First-principles data

At the DFT (PBEsol) level, neutral v_{N} (next to 6 Ti) in ordered Zr0.25Ti0.75N [Pm-3m, no. 221] (32 atoms per supercell) shows a mean outward displacement of first-shell atoms from the defect site of 0.146 angstrom and a maximum host-atom displacement Δr_max of 0.146 angstrom.

According to DFT (r2SCAN), neutral v_{Pb} in PdPb2 [I4/mcm, no. 140] (24 atoms per supercell) has a mean outward displacement of first-shell atoms from the defect site of -0.029 angstrom and a maximum host-atom displacement Δr_max of 0.225 angstrom.